First-principles data

| Crystal | Symmetry | System | Theory | Calculated smallest direct gap [eV] |
|---|---|---|---|---|
| YLuV2Se8 | I-4 | ε_biax = +1.5% in the (001) plane, all other strains zero | TM | 0.250 |